First-principles data

formula  space group  method  calculated electronic band gap [eV]
orthorhombic IrRhSr2Zn4  Amm2  HISS  0.00